According to crystal optics for second-harmonic generation (r2SCAN+rVV10's bands, shifted to HSE06's gap), Zn(IO3)Cl (R3, No. 146) (wavelength: 532) has a birefringence at 532 nm of 0.050 and a shortest phase-matched harmonic of 430 nm.